compound & functional & remark & result \\
\hline
CdSiAs$_2$(110) on top of BaMg$_2$P$_2$(10$\bar{1}$1) & r²SCAN+rVV10 with HSE06 band edges & - & valence-band offset (CdSiAs$_2$ minus BaMg$_2$P$_2$) 0.34 eV; conduction-band offset (CdSiAs$_2$ minus BaMg$_2$P$_2$) 0.03 eV \\
ZrO$_2$ with a Nb metal gate & r²SCAN with HSE06 band edges & a learned potential made the glass; doubtful & p-type barrier height 4.017 eV \\
film of CuPd(110) on Sn-terminated CaSnO$_3$(010) & r²SCAN+rVV10 & - & interfacial separation 1.86 Å \\
Ti(0001) on ThO2(110) (fluorite structure) & r²SCAN+rVV10 & - & interfacial separation 1.51 Å \\